Calculated properties

Task: estimate the r2SCAN+rVV10+SOC result for Ta$_2$W$_3$Mo$_2$ [C2/m].
Answer: DOS within ~0.4 eV of E$_F$ 0.508 states/eV per atom

Q: What does SCAN+rVV10 give for Ir$_7$Zn [Fm-3m] (remark: doubtful)?
A: The DOS within ~0.4 eV of E$_F$ is 0.764 states/eV per atom.

Task: estimate the AM05 result for Sb$_3$Te$_4$ [Cmmm].
Answer: DOS within ~0.4 eV of E$_F$ 0.385 states/eV per atom

Q: What does GAM give for CuAl$_6$ [C2/m]?
A: The DOS within ~0.4 eV of E$_F$ is 0.361 states/eV per atom.